DFT results

DD-RSH-CAM predicts that a C-for-F substitution (C$_\text{F}$) in cubic calcium difluoride has a distance from the C atom to its nearest neighbour, F (charge +1) of 1.42 Å, a displacement of the C atom from the lattice site (charge +1) of 0.35 Å, a distance from the C atom to its nearest neighbour, Ca (charge -1) of 2.37 Å, a displacement of the C atom from the lattice site (charge -1) of 0.00 Å, a distance from the C atom to its nearest neighbour, Ca (charge -2) of 2.27 Å and a displacement of the C atom from the lattice site (charge -2) of 0.00 Å.